DFT results

| Formula | Space group | System | Theory | Remark | Electron affinity χ [eV] | lab value |
|---|---|---|---|---|---|---|
| lanthanum yttrium oxide (112̄0) | P3m1, trigonal | film thickness 7.6 Å | DFT-PBEsol | - | 1.33 | - |
| HInO₂ (100) | Pmn2₁, orthorhombic | film thickness 6.7 Å | DFT-r2SCAN | - | 4.71 | - |
| Janus SnSSe | - | atomically thin sheet, 2-layer | revTPSS | doubtful | 5.07 | - |
| WSeTe | P6₃mc, hexagonal | atomically thin sheet, thickness 1 layer | DFT (LDA) | doubtful | 3.23 | - |
| NiRb₂Te₂ (010) | Immm, orthorhombic | film thickness 16.3 Å | DFT-PBE | - | 3.53 | - |
| gallium arsenide (110) | - | film thickness 18.3 Å | DFT-PBEsol | - | 4.33 | electron affinity 4.07 eV (single crystal, (110) face, photoelectric threshold minus gap) |
| GeSi₃ (100) | Pmn2₁, orthorhombic | 11.6 Å thick hydrogen-passivated film | DFT-PBE | - | 3.60 | - |
| lautite (CuAsS) | - | (100) facet, film thickness 5.6 Å | DFT (LDA) | - | 4.41 | - |
| GaIn₂As₂Sb (100) | Imm2, orthorhombic | film thickness 8.6 Å | DFT (LDA) | - | 4.22 | - |
| GaInTe₂ | P6₃mc, hexagonal | atomically thin sheet, thickness 1 layer | r2SCAN+rVV10 | doubtful | 3.82 | - |
| magnesium metasilicate ilmenite (0001) | - | film thickness 9.1 Å | revTPSS | - | 0.80 | - |
| wurtzite aluminum arsenide (112̄0) | - | film thickness 10.1 Å | DFT-PBEsol | - | 3.96 | AlAs (zincblende, F-43m): electron affinity 3.5 eV (298 K) |